Task: estimate the r2SCAN+U+rVV10 result for Mn3(SeO3)4 [P-1, no. 2].
Answer: net magnetization 0.57 T